Simulation summary

With RPBE, we obtain for a Cl adatom on Pd(100) (remark: the same calculation in r2SCAN+rVV10 missed its lab check on barriers; the slab's magnetism may be an artefact) a hopping diffusion barrier in the easiest direction of 0.064 eV. Calculations on Ag single adatom on one-layer MoS2, 3% biaxial stretch with r²SCAN+rVV10 (remark: this method missed its lab check on barriers) yield a hopping diffusion barrier in the easiest direction of 0.069 eV. With rev-vdW-DF2, we obtain for V adatom on bare TiN(111), Ti-terminated (remark: the same calculation in r2SCAN+rVV10 missed its lab check on barriers; the program warned about an electronic state) a hopping diffusion barrier in the easiest direction of 0.137 eV. With r²SCAN+rVV10, we obtain for a Ge adatom on Fe(100) (remark: this method missed its lab check on barriers) a hopping diffusion barrier in the easiest direction of 1.268 eV and a barrier for exchange with a surface atom of 1.209 eV. Calculations on a single tantalum adatom on copper (111) subjected to 3% in-plane biaxial compression with r²SCAN+rVV10 (remark: not checked against measurements) yield a hopping diffusion barrier in the easiest direction of 0.035 eV. Calculations on an isolated Co adatom on Ru(0001) whose top layer contains Ge at a fraction of 1/4 with PBEsol (remark: not checked against measurements; the added element's arrangement is assumed) yield a hopping diffusion barrier in the easiest direction of 0.327 eV and a barrier for exchange with a surface atom of 0.657 eV. With PBEsol, we obtain for an adsorbed Pt monomer on Ta(110) stretched biaxially by 1.5% (remark: not checked against measurements) a hopping diffusion barrier in the easiest direction of 0.695 eV. Calculations on a single Mo adatom on Al(111) with Mg in a quarter of its top layer with r²SCAN+rVV10 (remark: not checked against measurements; the adatom is metastable, as it's lower once it enters or rearranges the surface; functionals disagree on its spin; the added element's arrangement is assumed) yield a hopping diffusion barrier in the easiest direction of 0.611 eV. With RPBE, we obtain for a Zn adatom on Os(0001) (remark: the same calculation in r2SCAN+rVV10 missed its lab check on barriers) a hopping diffusion barrier in the easiest direction of 0.101 eV. Calculations on a single B atom adsorbed on monolayer WSe2 with r²SCAN+rVV10 (remark: this method missed its lab check on barriers; the search for paths was incomplete; a lower site may have been missed; the adatom is metastable, as it's lower once it enters or rearranges the surface; it may sink or react before it hops; a saddle lies slightly off the traced path; a lower route may have been missed) yield a hopping diffusion barrier in the easiest direction of 1.415 eV. Calculations on a Rh adatom on Au(100) with RPBE (remark: the same calculation in r2SCAN+rVV10 missed its lab check on barriers; the adatom is metastable, as it's lower once it enters or rearranges the surface; functionals disagree on its spin) yield a hopping diffusion barrier in the easiest direction of 1.090 eV and a barrier for exchange with a surface atom of 0.188 eV. Calculations on one Na atom adsorbed on bare NiSi(010) (Pnma, b < a and b < c) with r²SCAN+rVV10 (remark: this method missed its lab check on barriers; the thin slab distorts; the surface is metastable, as it has a lower form) yield a hopping diffusion barrier in the easiest direction of 0.213 eV. With rev-vdW-DF2, we obtain for Sn_1 on clean TaC(100) (remark: the same calculation in r2SCAN+rVV10 missed its lab check on barriers) a hopping diffusion barrier in the easiest direction of 0.551 eV. With r²SCAN+rVV10, we obtain for a single Ga adatom on Si(111), with one Cl on each top Si atom (remark: this method missed its lab check on barriers; may depend on the cell and k-mesh) a hopping diffusion barrier in the easiest direction of 0.146 eV. With PBEsol, we obtain for a Zr adatom on Mo(100) (remark: the same calculation in r2SCAN+rVV10 missed its lab check on barriers) a hopping diffusion barrier in the easiest direction of 0.809 eV. Calculations on an adsorbed Au monomer on Ag(111) stretched biaxially by 1.5% with r²SCAN+rVV10 (remark: not checked against measurements) yield a hopping diffusion barrier in the easiest direction of 0.086 eV.